Calculations on orthorhombic Cr2O3 [Immm] with TPSS (remark: not the ground state) yield a largest spin moment on one atom of 2.827 μB. In the lab, Cr2O3 (corundum, R-3c) shows an ordered moment of 2.76 μB (for Cr).